formula; space group; case; functional; result
tetragonal Pd2SrSi2; I4/mmm; Pd–Si antisite pair, charge: 0; DFT-r2SCAN; energy cost of swapping two nearby atoms 0.88 eV
Rb2NbF6; P-3m1; (0001) surface, ending in Rb over 3 F, from the bulk band edges; DFT-r2SCAN; CBM depth below vacuum 2.06 eV
monoclinic Zn3CaF8(010) surface; Cm; Zn3CaF8 termination above Zn3CaF8, from the bulk band edges; DFT-HSE06; CBM depth below vacuum 2.44 eV
hexagonal magnesium imide; P6/m; H self-interstitial, chemical potentials set by the host's decomposition products; r²SCAN with HSE06 band edges; formation energy with the Fermi level at midgap 0.19 eV